Computed values

1. cubic NbBiLi2O6 [Fm-3m, no. 225]: HSE03 computed minimum direct band gap 2.224 eV
2. orthorhombic lithium metatantalate [Cmcm, no. 63], under biaxial strain of -1% in the (100) plane: PBEsol lowest optical phonon frequency at Γ (imaginary shown as negative) 68.06 cm^-1
3. trigonal In2PN [P3m1, no. 156], under an applied pressure of 1 GPa: PET-OMAD-S+D3(BJ) (machine-learned potential) V/N 19 Å³/atom
4. FeCo6Pt [P4/mmm], -1.5% biaxial strain in the (110) plane: PET-OMat-S (machine-learned potential) E(ε) − E(0) 5.075 meV/atom, mean biaxial stress (tension positive) -4.518 GPa